Computed values

According to ωB97M-V/SMD//B3LYP-D4, the intermediate in H<sub>3</sub>O⁺-mediated acid hydrolysis of the Ga-Sb bond of GaCl<sub>2</sub>(H<sub>2</sub>O)-SbH<sub>2</sub>, a GaSb cluster model, in aqueous solution (3 further explicit waters, etchant at 1 mol/L, hydrolysis; at this point: with the bond whole and no new group other than water on the metal) has a WBI of the Ga–Sb bond to the leaving group of 0.57 and a leaving Sb atom charge (IAO) of 0.61 e.